Simulation summary

Q: What does HSE06 give for Cu2GeTe4Zn (space group I-42m) (+3.38% shear strain between [001] and [100])?
A: The computed minimum direct energy gap is 0.415 eV.

Task: estimate the SevenNet-0 (machine-learned potential) result for Tl2Li2SeTe (space group P4mm).
Answer: lowest zone-center optical phonon frequency (negative if imaginary) 31.75 1/cm

Task: estimate the r²SCAN+D3(BJ) result for CCl3F3Ge (space group C2/m) (+2% uniaxial strain along [100]).
Answer: computed minimum direct energy gap 5.259 eV

Q: What does WC give for ramsdellite TiO2 (space group Pnma) (-1.2% uniaxial strain along [001])?
A: The computed minimum direct energy gap is 2.646 eV.
In the lab, unstrained TiO2 (anatase, I41/amd) shows a smallest direct gap of 3.5 eV.